First-principles data

revPBE run on NiAl2 (P21/m), +2.25% shear strain between [100] and [010] finished: near-Fermi-level density of states (DOS, window half-width ≈ 0.2 eV) = 0.465 states/eV per atom, strain energy Es = 0.674 meV/atom, shear stress τ = 0.680 GPa
WC run on Ta₄MoWCo₂ (P4/mmm), +2.25% equibiaxial strain in (110) finished: near-Fermi-level density of states (DOS, window half-width ≈ 0.2 eV) = 0.636 states/eV per atom, near-EF spin polarization = 48.39 %, maximum local spin moment = 1.106 μB
r2SCAN run on HfPdTe2S2 (P2/m) finished: near-Fermi-level density of states (DOS, window half-width ≈ 0.2 eV) = 0.228 states/eV per atom
r2SCAN+rVV10 run on Si4C3Ge (P3m1) finished: near-Fermi-level density of states (DOS, window half-width ≈ 0.2 eV) = 0.193 states/eV per atom
PBEsol run on δ′-Ti₂N, biaxially strained by +2% in the (001) plane, cell otherwise fixed finished: near-Fermi-level density of states (DOS, window half-width ≈ 0.2 eV) = 0.450 states/eV per atom, strain energy Es = 15.23 meV/atom, mean in-plane normal stress in the tension-positive convention = 9.544 GPa
PBEsol run on CrMoAl₈ (C2/m) finished: near-Fermi-level density of states (DOS, window half-width ≈ 0.2 eV) = 0.413 states/eV per atom, near-EF spin polarization = -4.23 %, maximum local spin moment = 0.559 μB
revPBE run on β-AuCd finished: near-Fermi-level density of states (DOS, window half-width ≈ 0.2 eV) = 0.247 states/eV per atom, average Fermi velocity = 15.36 10⁵ m/s
SCAN run on TiMo (Cmmm) finished: near-Fermi-level density of states (DOS, window half-width ≈ 0.2 eV) = 1.144 states/eV per atom, average Fermi velocity = 4.537 10⁵ m/s
PBE run on TaMoSe4, sheet, +1.2% biaxial strain in its plane finished: near-Fermi-level density of states (DOS, window half-width ≈ 0.2 eV) = 0.544 states/eV per atom
PBEsol run on RuCu (R-3m) finished: near-Fermi-level density of states (DOS, window half-width ≈ 0.2 eV) = 1.106 states/eV per atom, average Fermi velocity = 4.038 10⁵ m/s, ΔE (vs. Cmmm phase) = -114.5 meV/atom
LDA+U run on PbMnTiO4 (I4mm) (remark: doubtful) finished: near-Fermi-level density of states (DOS, window half-width ≈ 0.2 eV) = 0.340 states/eV per atom, near-EF spin polarization = -56.13 %
PW91 run on FePt₂ (P3̄m1) finished: near-Fermi-level density of states (DOS, window half-width ≈ 0.2 eV) = 0.793 states/eV per atom, average Fermi velocity = 4.924 10⁵ m/s, near-EF spin polarization = -34.81 %, maximum local spin moment = 3.009 μB
LDA run on hexagonal YFeO₃ (P6₃/mmc) (remark: not the ground state) finished: near-Fermi-level density of states (DOS, window half-width ≈ 0.2 eV) = 0.742 states/eV per atom, near-EF spin polarization = -70.19 %, maximum local spin moment = 2.615 μB
LDA run on ZrSi2C2Sn (P3m1) finished: near-Fermi-level density of states (DOS, window half-width ≈ 0.2 eV) = 0.555 states/eV per atom
PBEsol run on FeCoNi (P3m1) (remark: doubtful) finished: near-Fermi-level density of states (DOS, window half-width ≈ 0.2 eV) = 1.271 states/eV per atom, near-EF spin polarization = -60.63 %, maximum local spin moment = 2.306 μB
PBE run on Zr₃TiN₄ (R3̄m), applied [11̄00]–[0001] shear of +5.4% finished: near-Fermi-level density of states (DOS, window half-width ≈ 0.2 eV) = 0.361 states/eV per atom, strain energy Es = 18.58 meV/atom, shear stress τ = 9.471 GPa